DFT results

CoAgCu2 (P4/mmm)
functional: PBEsol
net magnetic moment: 0.42 μB/atom

copper cobalt tin sulfide (Cu2CoSnS4) (Fmm2), +3% strain along [001], no Poisson relaxation
functional: PBEsol
net magnetic moment: 0.00 μB/atom

L10 CoPd
functional: WC
net magnetic moment: 1.11 μB/atom
lab value: CoPd (Fm-3m): saturation moment per atom 1.16 μB (extrapolated to 0 K and infinite field, magnetic induction)

RhCu (Pmma), uniaxially strained by -1.2% along [010]
functional: PBEsol
net magnetic moment: 0.34 μB/atom